DFT results

r2SCAN predicts that tetragonal MoMnPt2 [#123] has an absorption of a small sphere in water (400 to 700 nm) of 8.1 μm²/μm³ and an absorption of a small sphere in water (700 to 1350 nm) of 2.6 μm²/μm³.